We ran DD-PBE0 on the O-site F dopant in amorphous InGaZnO (In/Ga/Zn = 10/1/1) (remark: a learned potential made the glass; not checked against measurements) and found that its SD over sites of the energy of incorporation from ½F2 into an existing oxygen vacancy (charge +2 before, +1 after, Fermi level at the conduction band edge) is 0.30 eV.